Calculated properties

Formula	Space group	Case	Theory	Work function Φ [eV]
YScMn<sub>2</sub>CSi<sub>2</sub>	Cm	(010) facet, 7.4 Å film	optB88-vdW	3.75
ordered Ta<sub>0.5</sub>Nb<sub>0.5</sub>Mo	P4/mmm	(110) facet, 6.8 Å film	DFT-r2SCAN	4.66